DFT results

| crystal | space group | system | method | V/N [Å³/atom] |
|---|---|---|---|---|
| Li2TaNbO6 | Amm2 | +0.75% biaxial strain in the (100) plane | PET-OMat-S (machine-learned potential) | 15 |